* HfAuAg [I4mm], neutral H interstitial, 27-atom cell, from the pure elements: r²SCAN defect formation enthalpy ΔHf -0.02 eV
* RbK2Bi [Fm-3m, No. 225], neutral Rb monovacancy (V_Rb), 32 atoms per supercell, pure elements as reference: SevenNet-l3i5 (machine-learned potential) defect formation enthalpy ΔHf -0.04 eV